First-principles data

Within PET-OMAD-S+D3(BJ) (machine-learned potential), AlBAs2 (P-4m2, No. 115) (biaxially strained by -0.5% in the (001) plane) is found to have a volume of 17.5 Å³/atom.

Within MS-PBEl, La4BiSbO4 (Cmmm, No. 65) is found to have a volume of 23.4 Å³/atom.

Sc2TiGeC (P4/mmm, No. 123) was studied in rVV10, where its density of states within about 0.2 eV of the Fermi level equals 0.718 states/eV per atom.

RbK4AuP2 (R-3m) was studied in DFT-HSE06, where its calculated smallest direct gap equals 2.030 eV.

Within B1WC, BaAgAuSe2 (Cmme, No. 67) is found to have a calculated smallest direct gap of 1.662 eV.

Within TM, W2Al (I4/mcm, No. 140) is found to have an energy of formation of 0.17 eV/atom.

Within r2SCAN+SOC, Ti4Zn (I4/mmm, No. 139) is found to have a volume of 16.6 Å³/atom.

Within r2SCAN+rVV10, AlBN2 (Cm, No. 8) is found to have a lowest optical phonon at the zone centre (negative if imaginary) of 249.4 cm⁻¹, a mean lattice thermal conductivity at 300 K of 216.6 W/(m K) and a mean lattice thermal conductivity at 300 K with a single isotope of each element of 224.0 W/(m K).

Within DFT-r2SCAN, RuIrCu (P4/nmm, No. 129) is found to have a phonon-limited resistivity at 300 K of 15.8 μΩ cm.

Within DFT-PBEsol, Fe5Ge (Cmmm, No. 65) (remark: doubtful: it relaxed to a cell whose proportions differ from the given one's by over 8%) is found to have a net moment of 1.46 μB/atom.

Within DFT-HSE06, Pb3CdSnS5 (R3m, No. 160) (uniaxial strain ∥ [0001]: -0.5%) is found to have a lowest optical phonon at the zone centre (negative if imaginary) of 24.31 cm⁻¹.

Sc3Se2S (Immm, No. 71) (uniaxial strain ∥ [001]: +1%) was studied in MS0, where its calculated band gap equals 0.00 eV.